Crystal  Symmetry  Method  Remark  N(E) within ~0.4 eV of E_F [states/eV per atom]  Degree of spin polarisation around E_F [%]
Mo4InSe8  F-43m  r2SCAN meta-GGA  doubtful  0.354  -46.21